{"compound": "W₂CuSn intermetallic", "space_group": "Pm", "method": "DFT (r2SCAN)", "density [g/cm³]": 11.88, "formation energy with respect to competing phases [meV atom⁻¹]": 80, "crystal binding energy relative to isolated atoms [eV atom⁻¹]": 5.69, "D(E_F) [per eV per atom]": 0.31}
{"compound": "K2TiO2Se", "space_group": "Cmcm", "method": "hybrid DFT (HSE06)", "calculated E_g [eV]": 3.29}
{"compound": "manganese iron boride MnFeB", "space_group": "P6₃mc", "method": "DFT (PBEsol)", "V/N [Å3/atom]": 8.8}
{"compound": "Zr2Zn2Sn", "space_group": "P4/mbm", "method": "DFT (r2SCAN)", "density [g/cm³]": 7.53, "formation energy with respect to competing phases [meV atom⁻¹]": 95, "crystal binding energy relative to isolated atoms [eV atom⁻¹]": 3.91, "D(E_F) [per eV per atom]": 0.62}